SnZnSi2O6 (space group C2/c), +1.5% biaxial strain in the (100) plane; rSCAN; hole effective mass (harmonic mean over directions): 4.285 mₑ
monoclinic O8 Si1 Zr3 (space group P2/m), P = 10 GPa; vdW-DF-C09; hole effective mass (harmonic mean over directions): 2.057 mₑ
rhombohedral Al1 Ga1 O3 (space group R3c); PW91; hole effective mass (harmonic mean over directions): 1.477 mₑ
trigonal Mo2 S1 Se3 (space group P3m1), +1.2% axial strain in the [0001] direction; PBE+D3(BJ); hole effective mass (harmonic mean over directions): 1.262 mₑ; strain-induced change in total energy: 0.367 meV per atom; longitudinal stress in uniaxial tension (+) or compression (−): 0.716 GPa
orthorhombic Br4 In1 Li1 (space group Cmmm); LDA (VWN); hole effective mass (harmonic mean over directions): 1.127 mₑ
In5Sc3N8 (space group Cmm2); PBEsol; hole effective mass (harmonic mean over directions): 0.650 mₑ
orthorhombic Al4 As1 P2 Sb1 (space group Pmm2), P = 1.5 GPa; PBE; hole effective mass (harmonic mean over directions): 0.365 mₑ
pyrite-type HAlO2, +1.6% axial strain in the [001] direction; PBEsol; hole effective mass (harmonic mean over directions): 1.066 mₑ; strain-induced change in total energy: 2.039 meV per atom; longitudinal stress in uniaxial tension (+) or compression (−): 6.093 GPa
CsAlBrF2 (space group Imm2); PBEsol+D3(BJ) (remark: doubtful); hole effective mass (harmonic mean over directions): 6.022 mₑ
Cd5Zn3S7Se (space group R3m); PBE+D3; hole effective mass (harmonic mean over directions): 0.340 mₑ
YSc6InN8 (space group C2/m), at 12 GPa; LDA (remark: doubtful: the gap is so narrow that the bands may be inverted); hole effective mass (harmonic mean over directions): 0.374 mₑ
orthorhombic Cs2 S3 (space group Cmc21), [010], [001] shear strain component = +3.6%; PW91; hole effective mass (harmonic mean over directions): 3.394 mₑ; strain-induced change in total energy: 0.964 meV per atom; shear stress τ: 0.242 GPa
hexagonal Mo1 Te8 W3 (space group P-6m2), +1.2% axial strain in the [11-20] direction; PBEsol (remark: doubtful); hole effective mass (harmonic mean over directions): 1.371 mₑ
tetragonal Hf1 Sn1 Te4 (space group I-4); PBE; hole effective mass (harmonic mean over directions): 0.497 mₑ
anti-Ruddlesden–Popper Ca4As2O (space group I4/mmm); PBE; hole effective mass (harmonic mean over directions): 0.341 mₑ
rhombohedral F2 H2 Na1 Sc1 (space group R3m); vdW-DF-cx (remark: doubtful); hole effective mass (harmonic mean over directions): 2.422 mₑ